Calculated properties

We ran ωB97M-V//r²SCAN+rVV10 on a full inhibitor layer of butanethiol (bound by BuSH + OH* → C4H9S* + H2O) on non-crystalline HfO2 with 6.7 surface OH groups per square nanometer (grafting density 3.3 molecules/nm², 1.19 nm² simulation cell) (remark: r2SCAN+rVV10 missed its lab check on layers' densities and losses; one patch of a glass that a learned potential made) and found that its mean reaction energy, ΔE_rxn, per molecule is -0.18 eV and its reaction energy of putting back the most weakly held molecule is -0.14 eV. We ran HSE06 on a sodium atom occupying an yttrium lattice site (Na_{Y}) in monoclinic yttrium aluminum nitride YAl3N4 in Cm, monoclinic (ordered alloy) (remark: this charge state isn't settled) and found that its distance between Na and its nearest neighbor N in the +3 charge state is 2.14 Å, its Na displacement from the ideal lattice site, charge state +3 is 0.46 Å, its distance between Na and its nearest neighbor N in the +2 charge state is 2.08 Å, its Na displacement from the ideal lattice site, charge state +2 is 0.53 Å, its distance between Na and its nearest neighbor N in the +1 charge state is 2.09 Å and its Na displacement from the ideal lattice site, charge state +1 is 0.52 Å. We ran r²SCAN+rVV10 on AlCl3 on α-cristobalite SiO2(101) with 4.9 Cl/nm² (not dissociated, surface concentration 0.61E14 cm-2) (remark: not checked against measurements; counts from the monomer, though the vapour can be largely dimers) and found that its adsorbate binding energy E_b (more negative = stronger binding) is -0.61 eV. When F adatom on the Ir(111) surface with an initial C areal density of 3.9 nm⁻² (slab cell with a surface area of 1.03 nm²) is calculated with rev-vdW-DF2 (remark: this method missed its lab check on clean surfaces; the search may have missed a lower arrangement of the layer), the adsorption energy ΔE_ads (exothermic negative) is -3.59 eV and the adsorption energy penalty vs. the clean surface (positive = weaker binding) is 0.05 eV.